crystal & symmetry & system & theory & remark & result \\
\hline
TaNi & No. 123 & keeping the TaPt lattice & r2SCAN+rVV10 & - & net magnetic moment 0.14 μB per atom \\
Sc$_4$SnO$_8$ & No. 12 & - & DFT (PBEsol) & - & volume 12.6 Å³ per atom \\
In$_2$Al$_2$PSbAs$_2$ & No. 6 & - & r2SCAN+D4 & doubtful & hole mass (harmonic mean over directions) 0.185 m_e \\
Zn$_3$CdO$_2$S$_2$ & No. 5 & (001) plane strained biaxially by +3% & GW (G0W0 from HSE06) & - & computed band gap 2.43 eV \\
MgLuPt$_2$Al$_2$ & No. 164 & keeping the MgLaPt$_2$Al$_2$ lattice & mBEEF & - & computed band gap 0.00 eV \\
NbAu4 & I4/m & - & SCAN & - & density of states within about 0.2 eV of the Fermi level 0.798 states/eV per atom \\
LaLuCu2O4 & P-3m1 & - & SevenNet-l3i5+D3(BJ) (machine-learned potential) & - & lowest optical phonon at the zone centre (negative if imaginary) 25.29 cm⁻¹ \\
MgIn$_2$Se$_2$S$_2$ & No. 1 & - & DFT-LDA & doubtful: it includes the strain energy of another functional's geometry & formation energy -0.78 eV per atom \\
Nb$_4$CN & No. 164 & - & DFT (r2SCAN) & - & density of states within about 0.2 eV of the Fermi level 0.402 states/eV per atom; Drude plasma energy (mean over directions) 4.918 eV; Drude plasma energy (in the basal plane) 4.705 eV; Drude plasma energy (along c) 5.319 eV; resistivity times mean free path, ρλ (mean over directions) 11.59 10⁻¹⁶ Ω m²; resistivity times mean free path, ρλ (in the basal plane) 12.44 10⁻¹⁶ Ω m² \\
HfCuPtPd & No. 47 & - & DFT (r2SCAN) & - & density of states within about 0.2 eV of the Fermi level 0.756 states/eV per atom; mean Fermi velocity 3.198 10⁵ m/s; Drude plasma energy (mean over directions) 4.282 eV; resistivity times mean free path, ρλ (mean over directions) 11.53 10⁻¹⁶ Ω m² \\
Ni2Sn3 & P63/mmc & - & hybrid DFT (HSE06) & - & density of states within about 0.2 eV of the Fermi level 0.258 states/eV per atom \\
TaTi$_3$V$_2$Cu$_2$ & No. 25 & - & DFT (PBEsol) & - & density of states within about 0.4 eV of the Fermi level 0.997 states/eV per atom; highest zone-centre vibration of the computed cell 351.2 cm⁻¹; energy of mixing from Ti2VCu and Ta2VCu in the P42/mmc structure -17.02 meV/atom \\